Simulation summary

Cd3 Se4 Zn1 (space group Cm)
functional: PET-OMAD-S+D3(BJ) (machine-learned potential)
Hill-averaged shear modulus G$_H$: 15.59 GPa
Hill-averaged Young's modulus: 42.91 GPa
Poisson's ratio (Voigt–Reuss–Hill average): 0.376
isotropic aggregate V$_P$: 3.683 km/s
polycrystalline shear wave velocity: 1.641 km/s
θ$_D$^el: 186.7 K